DFT results

When MnFeCo4Ga2 in R3m (R3m order with 75% unlike pairs) is calculated with r²SCAN, the volume is 11.5 Å³ per atom. We ran HSE on RuAgF6 in R-3 (remark: doubtful: the cell may not be fully relaxed) and found that its lattice constant a is 5.573 Å and its density is 3.930 g/cm³.